Calculated properties

reaction MoO(acac)2* → Mo(acac)2* + O* on Mo(110), acac: acetylacetonate by optB88-vdW//rev-vdW-DF2 (remark: this method puts whole depositions too far uphill) => energy of reaction with all species adsorbed separately -0.74 eV